Computed values

## Si3≡Si• dangling bond near the HfSiO4/Si(001) interface, 0.6 Å into the Si from interface 1, the upper (001) face of Si against HfSiO4, total charge 0, reaction: Si-H + H′2 → Si-H′ + HH′
DFT (r2SCAN) results
remark: one path at one site in one model; the same calculation in HSE06 missed its lab check
energy of the initial state relative to the neutral passivated site alone and H2 in the gas: 0.13 eV
energy of the transition state relative to the neutral passivated site alone and H2 in the gas: 1.73 eV
energy of the final state relative to the neutral passivated site alone and H2 in the gas: 0.13 eV

## C DB backed by three Si atoms near the 4H-SiC(0001)/Al2O3 interface, 0.9 Å into the 4H-SiC from interface 2, the C face, (000-1), of 4H-SiC against Al2O3, total charge 0, reaction: C-H + H′2 → C-H′ + HH′
HISS results
remark: one path at one site in one model; the same calculation in HSE06 missed its lab check
energy of the initial state relative to the neutral passivated site alone and H2 in the gas: 0.46 eV
energy of the final state relative to the neutral passivated site alone and H2 in the gas: 0.45 eV